Simulation summary

A Pb_Zr center in monoclinic zirconium oxide (P2₁/c) was studied in HSE06, where its d_min(Pb–O), q = 0 equals 2.11 Å, its distance of the Pb atom from the lattice site, charge 0 equals 0.04 Å, its d_min(Pb–O), q = -2 equals 2.26 Å and its distance of the Pb atom from the lattice site, charge -2 equals 0.11 Å.
the decomposition of adsorbed SiH₂Cl₂ to adsorbed SiHCl₂ and adsorbed H on silicon-terminated tetragonal WSi₂(112) with 14.5 extra silicon atoms preadsorbed per square nanometer (lateral cell area: 1.24 nm²) was studied in rev-vdW-DF2 (remark: this method missed its lab check on clean surfaces' barriers; the surface itself rearranges; the layer rearranges into a lower form than its reference; an adsorbed state may be short-lived; the search may have missed a lower arrangement of the layer), where its Ea from the adsorbed reactant equals 0.32 eV.
Within r2SCAN, a Hᵢ center in nickel disilicide (Fm-3m) (additional low-energy H_i geometry, neighbors Ni ×1 and Si ×2, nearest perfect-crystal Si site 1.39 Å away) (remark: rough, from a coarse k-mesh) is found to have a relaxation volume ΔV_rel of 8.1 Å³.
Within r2SCAN+rVV10, wurtzite AlN with Zn on 8.33% of the cation sites and Hf on 8.33% of the cation sites ((0001) film at +1% biaxial strain, one quasi-random Al40Zn4Hf4N48 cell, uniform polarization reversal through the layered hexagonal structure) is found to have a transition-state cell volume normalised by the number of cation sites of 19.72 Å³, a transition-state c/a ratio of 1.399 and a calculated electronic band gap (at the transition state) of 2.54 eV.
The band of the rock of GeH3 bonded to Ge (mixed with the rock of GeH3 bonded to Si; 2 modes per cell) at the reacting site after the step Ge2H6(g) → GeH3* + GeH3* (at the two atoms of one dimer (bare Si and bare Ge)) on (001) face of silicon (2×1 structure, rest of the surface covered with H) (A_cell = 2.4 nm²) was studied in r2SCAN+rVV10 (remark: not checked against measurements; the product may have lower forms), where its out-of-plane IR intensity per cell equals 0.0 km/mol.
The reaction Ge-H* + Ti(NMe2)4 → Ge-NMe2* + TiH(NMe2)3 (ligand's swap with surface hydrogen) on dimerized Ge(100)-(2×1), θ(H) = 1 ML, one H on every dimer atom (lateral cell area of 1.28 nm²) was studied in HSE06-D3(BJ)//r2SCAN+rVV10 (remark: not checked against measurements), where its E_ads before reaction (negative = bound) equals -0.82 eV, its energy of reaction between isolated reactants and isolated products equals 0.79 eV, its E(adsorbed products) − E(separated reactants), before desorption equals -0.01 eV and its desorption energy of the volatile product equals 0.80 eV.
An O atom (bonded to N, and to Al of the surface) of intact adsorbed NO on clean Al(111) surface (adsorbate coverage of 0.91 per nm²) was studied in r2SCAN ΔSCF on r2SCAN+rVV10 geometries (remark: not checked against measurements; at best metastable, as a reacted form is lower), where its O 1s BE shift from O with 2 bonded H neighbors in H₂O vapor (WF of the adsorbate-free surface added) equals -5.50 eV, its oxygen 1s chemical shift (initial-state part, relative to oxygen bonded to 2 H in H₂O vapour, after adding the work function of the surface without adsorbates) equals -0.05 eV and its final-state (FS) term of the O 1s CLS (ref. O bound to 2 H in H₂O gas, adsorbate-free surface WF added) equals -5.45 eV.
Within r2SCAN on HSE06 geometries, the (S_N + Mg_Al) complex in aluminum nitride (charge +1, spin 1/2, about Cs symmetry, nucleus: Al with 4 N at 1.87 to 1.90 Å, 1.9 Å from the atom with the most spin, mean of 2 alike) (remark: the sign means little, as η is near 1) is found to have a ²⁷Al CQ of 3.65 MHz.
Within harmonic transition-state theory on RPBE//rev-vdW-DF2, the reaction Al(iPr-amd)(C2H5)2* → Al(iPr-amd)(C2H5)* + C2H5* on Al/Cu-terminated η2-CuAl(001) (axes b < c < a) (iPr-amd: N,N'-diisopropylacetamidinate) (remark: the barrier may be too low, as DFT didn't follow the whole path; the reactant is unbound in this method, so this means little) is found to have a log10 k_fwd (s⁻¹) at 200 °C of 13.0, a log10 k_fwd (s⁻¹) at 300 °C of 13.1 and a log10 k_fwd (s⁻¹) at 400 °C of 13.1.
A kink in the [-111]-oriented step on the (211) surface of tungsten (Im-3m) (averaged over tungsten atoms having 12 neighbors within a 3.28 Å radius, from high-index (15 5 8) without reconstruction, 8.2 Å between kinks, terraces of width 10.7 Å) was studied in PBEsol, where its displacement u⊥ from the bulk lattice site (normal to the vicinal plane, positive outwards) equals 0.04 Å, its mean signed deviation of bond lengths from their bulk values equals -0.5 % and its occupied d-band center relative to the Fermi level equals -2.68 eV.
a single Co adatom at a triangular-microfacet step edge (B step) on the (111) face of Ag was studied in transition-state theory on r2SCAN+rVV10 (remark: this method missed its lab check on barriers; only a scale, as the barrier is under 3 kT), where its terrace site-to-site jump frequency per path at 25 °C equals 2.3e+11 s⁻¹, its terrace site-to-site jump frequency per path at 100 °C equals 3.6e+11 s⁻¹, its terrace site-to-site jump frequency per path at 250 °C equals 6e+11 s⁻¹ and its terrace site-to-site jump frequency per path at 400 °C equals 8e+11 s⁻¹.
The (V_O + Ta_Hf) complex in HZO (Pc) (polar orthorhombic phase, Hf and Zr in alternate (001) planes, charge 0, spin 1/2, on the O site with 2 Hf and 2 Zr at a mean 2.19 Å, about C1 symmetry, nucleus: Zr with 6 O at 2.07 to 2.21 Å, 3.32 Å from the atom with the most spin) was studied in r2SCAN on HSE06 geometries (remark: not checked against measurements), where its CQ(⁹¹Zr) equals -42.1 MHz.
Within r2SCAN+rVV10, the etch step (*O)SiF3 + ClF3(g) → *OClF2 + SiF4(g) (ClF3 breaking the last Si-O back bond; once the site has reacted with 2 HF) on F-terminated α-cristobalite SiO₂(101) (4.9 F nm⁻²) (1.63 nm² slab model) is found to have a vibrational zero-point correction to ΔE_ads of the unreacted molecule of 0.02 eV.
Within TASK, an O vacancy near the interface of SiO2 on the polar faces of Al0.25Ga0.75N (2.6 Å into the amorphous SiO2 from interface 1, the metal face, (0001), of Al0.25Ga0.75N against SiO2, at a site bonded to 2 Si) (remark: one site in one model; a metastable level in HSE06; the same calculation in HSE06 missed its lab check) is found to have an Et − Ev (+2/+1), Al₀.₂₅Ga₀.₇₅N of 1.58 eV and an Et − Ev (+1/0), Al₀.₂₅Ga₀.₇₅N of 0.59 eV.
Be on Ga's site next to Ti on Ga's site in beta-Ga2O3 (C2/m) (charge 0, on the Ga site with 4 O at 1.84 to 1.87 Å and the Ga site with 6 O at 1.94 to 2.08 Å) was studied in r2SCAN, where its atoms-in-molecules (AIM) charge of one oxygen atom 2.9 Å from the defect's center equals -1.42 e, its q_Bader(O) averaged over 2 atoms 3.1 Å from the defect center equals -1.31 e, its atoms-in-molecules (AIM) charge of one gallium atom 3.8 Å from the defect's center equals 1.91 e, its atoms-in-molecules (AIM) charge of one oxygen atom 3.8 Å from the defect's center equals -1.31 e, its atoms-in-molecules (AIM) charge of one gallium atom 3.9 Å from the defect's center equals 1.91 e and its atoms-in-molecules (AIM) charge of one gallium atom 4.1 Å from the defect's center equals 1.99 e.
An In atom (with a share of the trapped electrons; neighbours O at 2.07, 2.18, 2.20, 2.37 and 2.37 Å; nearest metal In at 2.83 Å; 2.79 Å from the defect) at interstitial H (charge -1; as a hydroxyl; nearest metals Zn at 2.5 Å, Zn at 2.6 Å, In at 2.8 Å, Ga at 2.9 Å and Zn at 3.1 Å) in low-density a-InGaZnO₄ (ρ = 5.24 g/cm³) was studied in LAK on r2SCAN geometries (remark: such values missed their lab check, which had only other elements; a learned potential made the glass; the structure isn't a minimum in HSE06; metals trap two of the electrons, and in HSE06 such forms are almost never as stable as charge +1), where its indium-115 quadrupolar coupling C_Q equals -212 MHz and its quadrupole asymmetry parameter η equals 0.34.
Within ωB97M-V/SMD//B3LYP-D4 with no outer waters, [Y(C₃H₂O₄)(OH)(H₂O)₄]⁰(aq) (pentagonal bipyramidal, singlet, ligand bound by 2 carboxyl O; ligand, in any protonation state: malonate) is found to have an IAO-derived charge on the yttrium atom of 1.35 e, a malonate group charge from IAO analysis of -1.47 e, an IAO group charge averaged over the water ligands of 0.16 e, a hydroxo ligand charge q(OH) from IAO population analysis of -0.52 e and a q_IAO(most positive H) of 0.433 e.
Within r2SCAN, an extra W atom in amorphous Si3N4 (charge 0, mean over cells) (remark: not checked against measurements; a learned potential made the glass; the guest binds to a flaw of the glass in some cells; a saddle is unconfirmed; a lower path may be missing; the glass settles at the lowest site, which raises the barrier) is found to have a barrier to diffuse 10 Å from its lowest-energy site of 5.13 eV.
the reaction cyclo[CH2CH2CH2CHCH2CH2CHCH]* → cod* + H* on Rh(100) (cod: 1,5-cyclooctadiene) was studied in harmonic transition-state theory on optB88-vdW//rev-vdW-DF2 (remark: the same calculation in rev-vdW-DF2 missed its lab check on barriers), where its log10 k_fwd (s⁻¹) at 200 °C equals 9.1, its log10 k_fwd (s⁻¹) at 300 °C equals 9.8, its log10 k_fwd (s⁻¹) at 400 °C equals 10.4 and its common logarithm of the rate constant of the back reaction in s⁻¹ per site, at 300 °C and unit coverages equals 5.9.
Within HSE06, an As dangling bond (backed by two Ga and one Al) with added OH near the interface of Al2O3 on As-terminated GaAs(001) (site in GaAs, distance to interface 2 = 1.0 Å, lower (001) face with As termination, next to Al₂O₃) (remark: one site in one model; the passivant also bonds to other atoms) is found to have an integrated spin density in charge state 0 of 0.00 μ_B.
gaseous Ta(allyl)Cl4 (name: (allyl)tetrachlorotantalum) was studied in G0W0@ωB97X-D3(BJ)//ωB97X-D3(BJ) (remark: not checked against measurements), where its BE of occupied level 1 (levels counted from the highest, degeneracies grouped) equals 9.6 eV, its BE of occupied level 2 (levels counted from the highest, degeneracies grouped) equals 11.2 eV, its BE of occupied level 3 (levels counted from the highest, degeneracies grouped) equals 11.5 eV, its BE of occupied level 4 (levels counted from the highest, degeneracies grouped) equals 12.2 eV, its BE of occupied level 5 (levels counted from the highest, degeneracies grouped) equals 12.2 eV and its BE of occupied level 6 (levels counted from the highest, degeneracies grouped) equals 12.7 eV.
the fourth transition state in the aqueous cleavage of the Ge-N bond of GeF3-NH2 (a cluster model of the oxidised surface of a nitride of Ge) by H2O2 (keeping its O-O bond) (3 further explicit waters, etchant at 1 mol/L, associative path; at this point: Ge-O forms) was studied in B3LYP-D4/C-PCM, where its d(Ge–N) for the bond to the leaving group equals 1.997 Å, its imaginary-mode frequency νi (magnitude) equals 77 cm⁻¹, its incipient Ge–O bond length equals 3.218 Å and its angle between the incoming and leaving groups at the reaction center equals 83 degrees.
a vacant Ge site near the boundary between GeO₂ and a Ge(001) substrate (site with 4 bonded Ge neighbours, 5.1 Å into Ge from interface 1) was studied in TASK (remark: one site in one model; not converged with the cell's size; the same calculation in HSE06 missed its lab check), where its 0/-1 CTL with respect to the VBM of Ge equals 0.10 eV and its -1/-2 CTL with respect to the VBM of Ge equals 0.24 eV.
Within r2SCAN, Be-for-W substitution in amorphous W₃₉Si₂₃N₃₈ (sample mean, one value per site) (remark: not checked against measurements; a learned potential made the glass; the glass settled further at some sites) is found to have a substitution energy with bulk Be and bulk W as reference states of 0.06 eV.